Computed values

Formula	Space group	Theory	Result
CdY₃Al₂	No. 123	DFT (PBEsol)	D(E) averaged from about 0.4 eV below to about 0.4 eV above EF 0.568 states/eV per atom; highest phonon frequency at q = 0 for the cell used in the calculation 235.3 1/cm
Ca2LuGeN	P4/mmm	BLYP	ΔHf -0.97 eV atom⁻¹